[rev-vdW-DF2] Rh(EtCp)(cod) adsorbed on Rh(111) precovered with 10.2 H per nm², 1.57 nm² cell, cod: 1,5-cyclooctadiene: nearest surface Rh distance from adsorbate C = 2.28 Å, longest carbon-carbon bond length in the adsorbate = 1.54 Å, maximum Rh-C bond length within the adsorbate = 2.39 Å
[r²SCAN] hydroxylated (0001) surface of α-Al₂O₃, with 15.3 nm⁻² bridging OH, recoil ejection of Al from the surface, primary knock-on atom Al, 1.76 Å deeper than the outermost atom, 6 Al–O bonds to the slab, directed along the normal toward vacuum, 1.37 nm² cell, 0 K: mean aluminum-oxygen bond length to the surface before the kick = 1.88 Å, pre-recoil Bader charge QB of the Al that receives the kick = 2.50 e, avg. Bader charge (bonded O neighbors, pre-kick) = -1.58 e
[r2SCAN with half a core hole] amorphous indium gallium zinc oxide with an atomic ratio of In:Ga:Zn = 4:2:3, mean spectrum of 8 random O atoms, defect-free, melt-quenched sample 5, broadened by 1 eV, energy scale aligned to the experimental peak of ZnO (remark: such values missed their lab check; a learned potential made the glass): E_onset (O K-edge, σ = 0.25 Mb) = 531.94 eV, E_centroid (O K-edge XAS, 528–548 eV) = 538.78 eV, 1st peak energy in O K-XANES (of 2 peaks) = 536.1 eV, O K-edge XAS peak position (peak 2 of 2) = 538.6 eV
[RPBE on r2SCAN geometries] WC (space group P-6m2), Fe migration by the vacancy mechanism, on C's site, paired with a vacancy of C, rich limits set by the pure elements or spontaneous vacancies, ignoring other compounds (remark: the same calculation in r2SCAN missed its lab check; an upper bound; a lower path may be missing; diffusion in real samples may be far faster): W-rich activation energy for diffusion via equilibrium vacancies = 3.64 eV, C-rich activation energy for diffusion via equilibrium vacancies = 4.04 eV
[DD-r2SCAN] 4H-CSi, complex formed by interstitial carbon and a silicon antisite on the carbon site, ground-state structure at each charge state q (remark: not checked against measurements): P_min (q = 0), lowest principal value of the elastic dipole tensor Pij (P > 0 for expansion) = 14.4 eV, median of the three elastic dipole tensor eigenvalues for the defect with charge 0 (positive when the crystal tends to expand) = 31.8 eV, largest principal value of the elastic dipole tensor in charge state 0 (positive for lattice expansion) = 57.6 eV
[harmonic transition-state theory on r2SCAN+rVV10//rev-vdW-DF2] reaction MoHCp(CO)3* → MoH(cyclo[CCHCHCHCH])(CO)3* + H* on Mo(110) precovered with 11.4 O per nm², slab cell with a surface area of 1.75 nm² (remark: the same calculation in rev-vdW-DF2 missed its lab check on clean surfaces' barriers; the layer has a lower arrangement that the search missed; the barrier may be far too high, as the path may not begin at the reactant's lowest pose; may be too fast, as any rise to the separated fragments isn't counted): base-10 logarithm of the reaction probability per incident gas molecule at 300 °C, if not blocked by the layer = 0.0
[r2SCAN+rVV10] single Nb adatom at a close-packed step on the Ta(110) surface (remark: the program warned about an electronic state; the slab's magnetism may be an artefact): energy at the lower step edge relative to the terrace = -1.246 eV
[CCSD(T)//ωB97X-D3(BJ)] the gas-phase dissociation GeEtCl3 → GeCl3 + C2H5 (remark: not checked against measurements): bond cleavage energy at 0 K = 3.36 eV